| Crystal | Symmetry | Case | Method | Result |
|---|---|---|---|---|
| monoclinic TaAsP(0 1 0) surface | C2/m, no. 12 | 10.0 Å thick | DFT-PBEsol | vacuum work function 4.64 eV |
| α-Si3N4 | P31c, no. 159 | neutral V_N (site 4 of 4), 28-atom supercell | DFT-PBE | M_tot per cell 0.999 Bohr magnetons; largest atomic spin magnetic moment 0.109 Bohr magnetons |
| trigonal InBNSb(11-20) surface | P3m1, no. 156 | 7.2 Å thick | rev-vdW-DF2 | ionization energy 4.44 eV |
| tetragonal SnTiSr2O6 | I4/m, no. 87 | - | DFT-PBEsol | volume 12.5 Å^3/atom |